First-principles data

According to ωB97M-V//r2SCAN+rVV10, adsorbed SiH₄ on a bare monoclinic ZrO₂ (001) surface (coverage 0.93 per nm², reacted: split into SiH3 (on O and Zr) and H (on Zr), 1 Si-H bond opened) (remark: not checked against measurements; the surface is metastable, as it has a lower form; other products may be lower) has a ΔE_ads, reactive, from the gas phase (exothermic < 0) of -1.95 eV.